Relaxed structures from a DFT study of SiH3Cl adsorbed on Si-terminated IrSi(011) (axes b < a < c) precovered with 2.5 CH2CHCH2 per nm²

They can include metastable forms and reference structures, such as a clean host or a free molecule. Learned potentials proposed many of the starting structures, and made any amorphous part.

A slab (C12ClH23Ir48Si49), relaxed in rev-vdW-DF2 with the first 48 atoms held:
133
Lattice="13.176 0 0 -5.5698 11.9409 0 0 0 27.5" pbc="T T F"
Si 6.923 2.416 6
Si -0.296 2.818 6
Si 2.237 5.401 6
Si 8.194 5.803 6
Si -2.449 8.386 6
Si 3.507 8.788 6
Si 6.04 11.371 6
Si -1.179 11.774 6
Ir 0.398 0.6 6.788
Ir 4.62 2.107 6.788
Ir 8.888 3.585 6.788
Ir -0.066 5.092 6.788
Ir 4.201 6.571 6.788
Ir 8.423 8.078 6.788
Ir -0.485 9.556 6.788
Ir 3.737 11.063 6.788
Ir 6.696 0.194 7.05
Ir 10.963 1.672 7.05
Ir 2.009 3.179 7.05
Ir 6.277 4.657 7.05
Ir -2.677 6.164 7.05
Ir 1.59 7.643 7.05
Ir 5.812 9.15 7.05
Ir -3.096 10.628 7.05
Si 2.703 0.961 7.837
Si 8.66 1.364 7.837
Si 11.193 3.947 7.837
Si 3.973 4.349 7.837
Si 6.506 6.932 7.837
Si -0.713 7.334 7.837
Si 1.82 9.917 7.837
Si 7.777 10.319 7.837
Si 12.434 0.724 8.916
Si 5.215 1.126 8.916
Si 7.747 3.709 8.916
Si 0.528 4.111 8.916
Si 3.061 6.694 8.916
Si 9.018 7.096 8.916
Si -1.625 9.68 8.916
Si 4.331 10.082 8.916
Ir 10.131 0.415 9.704
Ir 1.222 1.894 9.704
Ir 5.444 3.401 9.704
Ir 9.712 4.879 9.704
Ir 0.758 6.386 9.704
Ir 5.025 7.864 9.704
Ir -3.929 9.371 9.704
Ir 0.339 10.849 9.704
Ir 7.513 1.494 9.921
Ir -1.371 2.955 9.884
Ir 2.827 4.479 9.921
Ir 7.119 5.941 9.885
Ir -1.86 7.465 9.923
Ir 2.432 8.926 9.885
Ir 6.63 10.45 9.922
Ir -2.254 11.911 9.886
Si 3.493 2.265 10.7
Si 9.534 2.631 10.68
Si -1.194 5.251 10.698
Si 4.848 5.615 10.68
Si 7.297 8.236 10.7
Si 0.161 8.601 10.683
Si 2.61 11.221 10.699
Si -4.525 11.585 10.682
Si 0.101 2.01 11.905
Si 6.04 2.417 11.886
Si 8.59 4.997 11.906
Si 1.355 5.402 11.883
Si 3.901 7.981 11.904
Si -3.332 8.388 11.887
Si -0.784 10.967 11.906
Si 5.157 11.371 11.885
Ir 10.934 1.744 12.5
Ir 6.247 4.73 12.502
Ir 1.56 7.716 12.507
Ir -3.127 10.702 12.507
Ir 6.768 0.21 12.565
Ir 8.316 2.746 12.642
Ir 2.081 3.194 12.564
Ir 3.629 5.73 12.642
Ir -2.604 6.179 12.569
Ir -1.056 8.716 12.647
Ir 5.882 9.163 12.563
Ir 7.433 11.701 12.645
Ir 4.109 1.229 12.671
Ir -0.576 4.212 12.667
Ir 7.913 7.2 12.672
Ir 3.225 10.185 12.67
Si 9.064 0.531 13.548
Si 4.376 3.516 13.55
Si -0.307 6.497 13.544
Si 1.817 0.895 13.561
Si 10.309 3.875 13.556
Si 5.621 6.861 13.556
Si 8.172 9.486 13.551
Si 0.935 9.851 13.559
C 6.819 0.182 14.806
C 2.127 3.161 14.808
C -2.55 6.135 14.811
C 5.92 9.127 14.805
H 6.12 0.988 15.067
H 1.421 3.962 15.064
H 9.925 6.938 15.073
H 5.214 9.927 15.065
C 1.626 1.78 15.233
C 10.116 4.754 15.232
C 5.419 7.743 15.228
C 0.733 10.745 15.228
C 8.25 0.513 15.266
C 3.555 3.505 15.267
C -1.116 6.461 15.266
C 7.347 9.469 15.268
H -0.347 10.782 15.448
H 0.551 1.799 15.48
H 9.04 4.781 15.474
H 4.343 7.763 15.469
H 8.309 1.506 15.739
H 3.608 4.504 15.729
H -1.039 7.457 15.734
H -2.537 9.479 15.684
H 7.4 10.463 15.741
H 3.969 2.766 15.972
H -0.702 5.713 15.961
H 7.751 8.721 15.969
H 3.092 11.704 15.962
H 2.177 1.341 16.08
H 10.662 4.314 16.082
H 5.967 7.31 16.08
H 1.26 10.311 16.092
Si -2.561 9.309 17.165
H -3.369 8.12 17.553
H -1.182 9.202 17.715
Cl -3.446 10.993 17.992

A slab (C12ClH23Ir48Si49), relaxed in rev-vdW-DF2 with the first 48 atoms held:
133
Lattice="13.176 0 0 -5.5698 11.9409 0 0 0 27.5" pbc="T T F"
Si 6.923 2.416 6
Si -0.296 2.818 6
Si 2.237 5.401 6
Si 8.194 5.803 6
Si -2.449 8.386 6
Si 3.507 8.788 6
Si 6.04 11.371 6
Si -1.179 11.774 6
Ir 0.398 0.6 6.788
Ir 4.62 2.107 6.788
Ir 8.888 3.585 6.788
Ir -0.066 5.092 6.788
Ir 4.201 6.571 6.788
Ir 8.423 8.078 6.788
Ir -0.485 9.556 6.788
Ir 3.737 11.063 6.788
Ir 6.696 0.194 7.05
Ir 10.963 1.672 7.05
Ir 2.009 3.179 7.05
Ir 6.277 4.657 7.05
Ir -2.677 6.164 7.05
Ir 1.59 7.643 7.05
Ir 5.812 9.15 7.05
Ir -3.096 10.628 7.05
Si 2.703 0.961 7.837
Si 8.66 1.364 7.837
Si 11.193 3.947 7.837
Si 3.973 4.349 7.837
Si 6.506 6.932 7.837
Si -0.713 7.334 7.837
Si 1.82 9.917 7.837
Si 7.777 10.319 7.837
Si 12.434 0.724 8.916
Si 5.215 1.126 8.916
Si 7.747 3.709 8.916
Si 0.528 4.111 8.916
Si 3.061 6.694 8.916
Si 9.018 7.096 8.916
Si -1.625 9.68 8.916
Si 4.331 10.082 8.916
Ir 10.131 0.415 9.704
Ir 1.222 1.894 9.704
Ir 5.444 3.401 9.704
Ir 9.712 4.879 9.704
Ir 0.758 6.386 9.704
Ir 5.025 7.864 9.704
Ir -3.929 9.371 9.704
Ir 0.339 10.849 9.704
Ir 7.513 1.495 9.922
Ir -1.371 2.956 9.885
Ir 2.826 4.479 9.922
Ir 7.119 5.941 9.885
Ir -1.86 7.464 9.922
Ir 2.432 8.926 9.884
Ir 6.63 10.45 9.922
Ir -2.254 11.911 9.885
Si 3.494 2.265 10.7
Si 9.534 2.631 10.681
Si -1.194 5.251 10.7
Si 4.848 5.615 10.679
Si 7.297 8.236 10.7
Si 0.16 8.601 10.679
Si 2.611 11.222 10.697
Si -4.525 11.586 10.682
Si 0.099 2.011 11.905
Si 6.042 2.416 11.886
Si 8.59 4.997 11.905
Si 1.353 5.4 11.885
Si 3.902 7.98 11.903
Si -3.332 8.388 11.887
Si -0.784 10.967 11.906
Si 5.161 11.373 11.884
Ir 10.934 1.746 12.504
Ir 6.247 4.729 12.502
Ir 1.561 7.713 12.499
Ir -3.127 10.701 12.504
Ir 6.769 0.208 12.565
Ir 8.317 2.746 12.645
Ir 2.08 3.193 12.567
Ir 3.629 5.729 12.641
Ir -2.606 6.18 12.568
Ir -1.056 8.715 12.642
Ir 5.882 9.163 12.563
Ir 7.434 11.701 12.646
Ir 4.111 1.23 12.673
Ir -0.577 4.215 12.672
Ir 7.913 7.2 12.672
Ir 3.23 10.185 12.666
Si 9.064 0.53 13.548
Si 0.943 9.843 13.547
Si 1.82 0.892 13.56
Si 4.377 3.517 13.551
Si 10.308 3.879 13.558
Si -0.31 6.502 13.551
Si 5.622 6.861 13.554
Si 8.175 9.486 13.553
C 6.817 0.168 14.806
C 2.125 3.162 14.809
C -2.558 6.144 14.812
C 5.92 9.125 14.806
H 6.109 0.965 15.072
H 1.416 3.96 15.067
H 9.908 6.941 15.073
H 5.208 9.92 15.064
C 1.625 1.778 15.233
C 10.122 4.758 15.235
C 5.426 7.739 15.229
C 0.748 10.723 15.22
C 8.245 0.511 15.267
C 3.552 3.509 15.267
C -1.131 6.496 15.269
C 7.344 9.476 15.267
H -0.333 10.736 15.433
H 0.55 1.796 15.48
H 9.049 4.776 15.489
H 4.351 7.754 15.479
H 8.296 1.509 15.732
H 3.602 4.511 15.725
H -1.086 7.498 15.726
H 7.393 10.478 15.724
H 3.967 2.774 15.975
H -0.714 5.762 15.977
H 7.759 8.744 15.978
H 3.091 11.71 15.968
H 2.178 1.342 16.08
H 10.681 4.321 16.078
H 5.983 7.305 16.075
H 1.284 10.284 16.077
Cl -2.727 10.146 16.788
H 4.469 0.554 17.325
Si -1.589 11.305 18.073
H -0.446 10.49 18.561
H -2.456 11.725 19.205

A slab (C12ClH23Ir48Si49), relaxed in rev-vdW-DF2 with the first 48 atoms held:
133
Lattice="13.176 0 0 -5.5698 11.9409 0 0 0 27.5" pbc="T T F"
Si 6.923 2.416 6
Si -0.296 2.818 6
Si 2.237 5.401 6
Si 8.194 5.803 6
Si -2.449 8.386 6
Si 3.507 8.788 6
Si 6.04 11.371 6
Si -1.179 11.774 6
Ir 0.398 0.6 6.788
Ir 4.62 2.107 6.788
Ir 8.888 3.585 6.788
Ir -0.066 5.092 6.788
Ir 4.201 6.571 6.788
Ir 8.423 8.078 6.788
Ir -0.485 9.556 6.788
Ir 3.737 11.063 6.788
Ir 6.696 0.194 7.05
Ir 10.963 1.672 7.05
Ir 2.009 3.179 7.05
Ir 6.277 4.657 7.05
Ir -2.677 6.164 7.05
Ir 1.59 7.643 7.05
Ir 5.812 9.15 7.05
Ir -3.096 10.628 7.05
Si 2.703 0.961 7.837
Si 8.66 1.364 7.837
Si 11.193 3.947 7.837
Si 3.973 4.349 7.837
Si 6.506 6.932 7.837
Si -0.713 7.334 7.837
Si 1.82 9.917 7.837
Si 7.777 10.319 7.837
Si 12.434 0.724 8.916
Si 5.215 1.126 8.916
Si 7.747 3.709 8.916
Si 0.528 4.111 8.916
Si 3.061 6.694 8.916
Si 9.018 7.096 8.916
Si -1.625 9.68 8.916
Si 4.331 10.082 8.916
Ir 10.131 0.415 9.704
Ir 1.222 1.894 9.704
Ir 5.444 3.401 9.704
Ir 9.712 4.879 9.704
Ir 0.758 6.386 9.704
Ir 5.025 7.864 9.704
Ir -3.929 9.371 9.704
Ir 0.339 10.849 9.704
Ir 7.514 1.494 9.922
Ir -1.371 2.955 9.885
Ir 2.827 4.48 9.922
Ir 7.119 5.941 9.884
Ir -1.86 7.464 9.922
Ir 2.432 8.926 9.885
Ir 6.63 10.45 9.922
Ir -2.255 11.911 9.885
Si 3.492 2.267 10.697
Si 9.534 2.63 10.681
Si -1.193 5.25 10.701
Si 4.848 5.616 10.68
Si 7.297 8.236 10.699
Si 0.162 8.6 10.678
Si 2.612 11.22 10.7
Si -4.527 11.586 10.681
Si 0.1 2.011 11.908
Si 6.043 2.417 11.883
Si 8.591 4.995 11.905
Si 1.356 5.4 11.886
Si 3.903 7.983 11.905
Si -3.332 8.383 11.884
Si -0.787 10.964 11.901
Si 5.157 11.373 11.888
Ir 10.932 1.745 12.504
Ir 6.248 4.731 12.501
Ir 1.561 7.715 12.501
Ir -3.126 10.698 12.5
Ir 6.762 0.206 12.558
Ir 8.317 2.744 12.645
Ir 2.084 3.193 12.569
Ir 3.632 5.732 12.643
Ir -2.605 6.176 12.57
Ir -1.058 8.712 12.64
Ir 5.886 9.165 12.566
Ir 7.434 11.702 12.646
Ir 4.112 1.23 12.665
Ir -0.574 4.214 12.672
Ir 7.914 7.198 12.67
Ir 3.226 10.186 12.674
Si 4.381 3.516 13.546
Si 8.183 9.484 13.546
Si 9.055 0.53 13.554
Si 1.824 0.89 13.556
Si 10.309 3.875 13.558
Si -0.309 6.501 13.55
Si 5.622 6.864 13.557
Si 0.933 9.845 13.553
C 6.784 0.174 14.797
C 2.144 3.15 14.815
C -2.555 6.134 14.815
C 5.938 9.13 14.808
H 6.072 0.969 15.053
H 1.42 3.934 15.079
H 9.91 6.929 15.076
H 5.234 9.934 15.064
C 1.672 1.757 15.239
C 10.129 4.747 15.238
C 5.431 7.748 15.232
C 0.72 10.729 15.223
C 8.206 0.521 15.262
C 3.567 3.52 15.265
C -1.127 6.487 15.269
C 7.368 9.469 15.266
H 0.612 1.763 15.531
H 9.058 4.762 15.499
H 4.356 7.773 15.476
H -0.357 10.741 15.461
H 8.26 1.519 15.727
H 3.607 4.531 15.703
H -1.08 7.488 15.728
H 7.429 10.471 15.719
H 3.99 2.803 15.986
H -0.707 5.752 15.975
H 7.783 8.729 15.969
H 3.045 11.719 15.965
H 2.263 1.317 16.059
H 10.694 4.306 16.075
H 5.981 7.311 16.081
H 1.27 10.302 16.077
Cl 11.398 0.902 16.58
H 4.651 10.368 17.54
Si 5.479 11.473 18.094
H 6.788 10.956 18.572
H 10.324 0.224 19.193

A slab (C12ClH23Ir48Si49), relaxed in rev-vdW-DF2 with the first 48 atoms held:
133
Lattice="13.176 0 0 -5.5698 11.9409 0 0 0 27.5" pbc="T T F"
Si 6.923 2.416 6
Si -0.296 2.818 6
Si 2.237 5.401 6
Si 8.194 5.803 6
Si -2.449 8.386 6
Si 3.507 8.788 6
Si 6.04 11.371 6
Si -1.179 11.774 6
Ir 0.398 0.6 6.788
Ir 4.62 2.107 6.788
Ir 8.888 3.585 6.788
Ir -0.066 5.092 6.788
Ir 4.201 6.571 6.788
Ir 8.423 8.078 6.788
Ir -0.485 9.556 6.788
Ir 3.737 11.063 6.788
Ir 6.696 0.194 7.05
Ir 10.963 1.672 7.05
Ir 2.009 3.179 7.05
Ir 6.277 4.657 7.05
Ir -2.677 6.164 7.05
Ir 1.59 7.643 7.05
Ir 5.812 9.15 7.05
Ir -3.096 10.628 7.05
Si 2.703 0.961 7.837
Si 8.66 1.364 7.837
Si 11.193 3.947 7.837
Si 3.973 4.349 7.837
Si 6.506 6.932 7.837
Si -0.713 7.334 7.837
Si 1.82 9.917 7.837
Si 7.777 10.319 7.837
Si 12.434 0.724 8.916
Si 5.215 1.126 8.916
Si 7.747 3.709 8.916
Si 0.528 4.111 8.916
Si 3.061 6.694 8.916
Si 9.018 7.096 8.916
Si -1.625 9.68 8.916
Si 4.331 10.082 8.916
Ir 10.131 0.415 9.704
Ir 1.222 1.894 9.704
Ir 5.444 3.401 9.704
Ir 9.712 4.879 9.704
Ir 0.758 6.386 9.704
Ir 5.025 7.864 9.704
Ir -3.929 9.371 9.704
Ir 0.339 10.849 9.704
Ir 7.513 1.494 9.922
Ir -1.371 2.956 9.885
Ir 2.827 4.48 9.923
Ir 7.118 5.94 9.885
Ir -1.859 7.464 9.921
Ir 2.432 8.926 9.886
Ir 6.63 10.45 9.921
Ir -2.254 11.911 9.884
Si 3.493 2.266 10.699
Si 9.535 2.63 10.681
Si -1.191 5.25 10.7
Si 4.847 5.615 10.682
Si 7.297 8.236 10.698
Si 0.162 8.6 10.68
Si 2.61 11.221 10.7
Si -4.525 11.586 10.68
Si 0.102 2.013 11.907
Si 6.041 2.415 11.885
Si 8.587 4.995 11.904
Si 1.355 5.401 11.887
Si 3.902 7.981 11.905
Si -3.332 8.387 11.884
Si -0.783 10.965 11.904
Si 5.158 11.373 11.885
Ir 10.934 1.746 12.503
Ir 6.248 4.73 12.504
Ir 1.559 7.715 12.506
Ir -3.126 10.701 12.502
Ir 6.768 0.206 12.568
Ir 8.316 2.744 12.643
Ir 2.085 3.193 12.571
Ir 3.631 5.729 12.648
Ir -2.609 6.177 12.561
Ir -1.057 8.716 12.643
Ir 5.885 9.166 12.563
Ir 7.433 11.702 12.643
Ir 4.111 1.225 12.666
Ir -0.576 4.215 12.674
Ir 7.912 7.199 12.668
Ir 3.228 10.184 12.67
Si 4.381 3.512 13.545
Si 8.18 9.487 13.547
Si 9.064 0.531 13.55
Si 1.819 0.892 13.559
Si 10.307 3.877 13.557
Si -0.318 6.5 13.55
Si 5.623 6.865 13.556
Si 0.936 9.847 13.557
C 6.817 0.167 14.812
C 2.148 3.147 14.816
C -2.575 6.147 14.801
C 5.935 9.139 14.804
H 6.107 0.963 15.074
H 1.459 3.958 15.084
H 9.884 6.938 15.058
H 5.239 9.947 15.064
C 1.622 1.772 15.233
C 10.115 4.758 15.23
C 5.415 7.762 15.223
C 0.75 10.722 15.236
C 8.245 0.516 15.268
C 3.586 3.456 15.27
C -1.153 6.506 15.263
C 7.367 9.464 15.266
H 4.332 7.8 15.431
H 0.544 1.81 15.464
H 9.043 4.769 15.487
H -0.323 10.74 15.49
H 8.294 1.515 15.731
H 2.119 6.384 15.7
H -1.112 7.513 15.71
H 7.427 10.455 15.744
H 3.663 4.434 15.77
H 3.998 2.685 15.94
H -0.749 5.778 15.984
H 7.777 8.71 15.957
H 3.093 11.719 15.973
H 2.155 1.33 16.091
H 10.68 4.329 16.073
H 5.932 7.328 16.094
H 1.308 10.286 16.08
Si 2.055 6.57 17.178
H 1.246 7.773 17.516
H 3.419 6.677 17.76
Cl 1.14 4.907 18.017

A slab (C12ClH23Ir48Si49), relaxed in rev-vdW-DF2 with the first 48 atoms held:
133
Lattice="13.176 0 0 -5.5698 11.9409 0 0 0 27.5" pbc="T T F"
Si 6.923 2.416 6
Si -0.296 2.818 6
Si 2.237 5.401 6
Si 8.194 5.803 6
Si -2.449 8.386 6
Si 3.507 8.788 6
Si 6.04 11.371 6
Si -1.179 11.774 6
Ir 0.398 0.6 6.788
Ir 4.62 2.107 6.788
Ir 8.888 3.585 6.788
Ir -0.066 5.092 6.788
Ir 4.201 6.571 6.788
Ir 8.423 8.078 6.788
Ir -0.485 9.556 6.788
Ir 3.737 11.063 6.788
Ir 6.696 0.194 7.05
Ir 10.963 1.672 7.05
Ir 2.009 3.179 7.05
Ir 6.277 4.657 7.05
Ir -2.677 6.164 7.05
Ir 1.59 7.643 7.05
Ir 5.812 9.15 7.05
Ir -3.096 10.628 7.05
Si 2.703 0.961 7.837
Si 8.66 1.364 7.837
Si 11.193 3.947 7.837
Si 3.973 4.349 7.837
Si 6.506 6.932 7.837
Si -0.713 7.334 7.837
Si 1.82 9.917 7.837
Si 7.777 10.319 7.837
Si 12.434 0.724 8.916
Si 5.215 1.126 8.916
Si 7.747 3.709 8.916
Si 0.528 4.111 8.916
Si 3.061 6.694 8.916
Si 9.018 7.096 8.916
Si -1.625 9.68 8.916
Si 4.331 10.082 8.916
Ir 10.131 0.415 9.704
Ir 1.222 1.894 9.704
Ir 5.444 3.401 9.704
Ir 9.712 4.879 9.704
Ir 0.758 6.386 9.704
Ir 5.025 7.864 9.704
Ir -3.929 9.371 9.704
Ir 0.339 10.849 9.704
Ir 7.506 1.481 9.924
Ir -1.379 2.959 9.914
Ir 2.822 4.485 9.885
Ir 7.108 5.942 9.886
Ir -1.852 7.498 9.94
Ir 2.426 8.931 9.872
Ir 6.621 10.448 9.884
Ir 3.326 0.001 9.987
Si 3.485 2.303 10.698
Si 9.518 2.628 10.684
Si -1.187 5.259 10.668
Si 4.802 5.628 10.694
Si 7.295 8.236 10.683
Si 0.149 8.612 10.681
Si 2.612 11.214 10.697
Si -4.542 11.58 10.693
Si 0.085 2.004 11.875
Si 6.007 2.397 11.856
Si 8.528 4.986 11.893
Si 1.354 5.378 11.894
Si 3.823 8.008 11.861
Si -3.399 8.371 11.901
Si -0.825 10.877 11.902
Si 5.126 11.372 11.887
Ir -2.62 6.107 12.435
Ir 1.512 7.708 12.419
Ir 2.119 3.167 12.498
Ir 6.207 4.718 12.469
Ir 5.862 9.129 12.473
Ir 10.946 1.749 12.552
Ir 8.283 2.732 12.631
Ir -0.574 4.198 12.646
Ir -3.167 10.676 12.624
Ir 7.391 11.693 12.629
Ir 6.693 0.19 12.677
Ir 4.106 1.118 12.694
Ir 3.6 5.75 12.724
Ir 7.884 7.177 12.686
Ir -1.156 8.599 12.706
Ir 3.197 10.194 12.696
Si 5.584 6.907 13.365
Si 9.031 0.525 13.519
Si 1.753 0.979 13.535
Si 4.292 3.558 13.533
Si 10.246 3.951 13.534
Si -0.344 6.435 13.531
Si 0.939 9.795 13.547
Si 8.038 9.473 13.55
C 6.307 0.974 14.675
C 4.867 1.365 14.733
H 6.957 1.846 14.847
C 10.886 1.786 14.806
C -0.813 8.538 14.945
C -3.387 10.781 14.875
H 11.907 1.481 15.067
H 4.257 0.582 15.208
C 9.835 0.753 15.222
C 4.568 2.773 15.24
H -1.839 8.806 15.22
H -2.36 10.599 15.209
C 1.728 0.256 15.284
C 10.59 3.224 15.257
C -0.484 7.097 15.309
C 0.22 9.583 15.3
C -4.366 9.675 15.269
H 6.571 0.19 15.398
H -3.86 8.726 15.513
H 4.731 11.733 15.498
H 2.843 5.789 15.64
H 3.185 8.234 15.568
H -0.253 10.521 15.629
H 0.715 0.256 15.715
H -1.698 3.702 15.702
H 3.614 2.815 15.792
H -1.324 6.604 15.824
H 5.368 3.211 15.856
H 0.431 6.992 15.913
H 2.408 0.725 16.013
H 9.185 1.084 16.047
H 9.751 3.292 15.967
H 0.941 9.264 16.069
H 8.139 9.94 16.101
Si 3.431 6.977 16.32
Cl 5.502 6.707 16.436
H 2.953 7.081 17.728
